Within PBE, Rb2Pd3Te4 (space group Fddd) (+3% uniaxial strain along [100]) is found to have an average electron effective mass of 0.56 m₀.
Within PBE, BaSrHf2O6 (space group P4/mmm) (+1% uniaxial strain along [110]) (remark: doubtful: the cells may differ in a second way, such as a distortion that only some of them made, so their differences needn't come from the stated change) is found to have an average electron effective mass of 0.50 m₀.
Within PBEsol, Zn3SSe2 (space group I-4m2) is found to have an average electron effective mass of 0.11 m₀.
Na2VNbO6 (space group Fm-3m) was studied in GLLB-SC (remark: doubtful), where its average electron effective mass equals 0.60 m₀.
ordered Cd0.4Zn0.6Se0.2Te0.8 (space group R3m) (-2.4% uniaxial strain along [1-100], other dimensions held) was studied in PBEsol, where its average electron effective mass equals 0.07 m₀.
Within PW91, AlNbO4 (space group P21/c) (at 6 GPa) (remark: doubtful) is found to have an average electron effective mass of 1.13 m₀.
Within PBE, HfPtSn (space group F-43m) (on the lattice of TiPtSn) is found to have an average electron effective mass of 0.74 m₀.
Ag3PS3 (space group R3c) was studied in AM05, where its average electron effective mass equals 0.45 m₀.
Within WC, ordered Mo0.5W0.5O3 (space group P4mm) (+1.2% biaxial strain in the (110) plane) (remark: doubtful: the cells may differ in a second way, such as a distortion that only some of them made, so their differences needn't come from the stated change) is found to have an average electron effective mass of 0.44 m₀.
MoWTe4 (space group C2/m) was studied in rVV10 (remark: doubtful), where its average electron effective mass equals 0.53 m₀.
Within PBE+D3(BJ), 2H-WSSe (+2% biaxial strain in the (0001) plane) is found to have an average electron effective mass of 0.54 m₀.
Within rev-vdW-DF2, W4Se5Te3 (space group Cm) (+2.4% biaxial strain in the (100) plane) is found to have an average electron effective mass of 0.61 m₀.